Q: What does r2SCAN + spin-orbit coupling give for K3FeV2O8 (P-3m1)?
A: The magnetic anisotropy constant is -0.054 MJ/m³ and the magnetic anisotropy energy is -0.069 meV per magnetic atom.